First-principles data

At the PBEsol level, scandium replacing magnesium in wolframite-type MgMoO₄ (sublattice concentration 1/4) shows a substitution energy of -1.58 eV.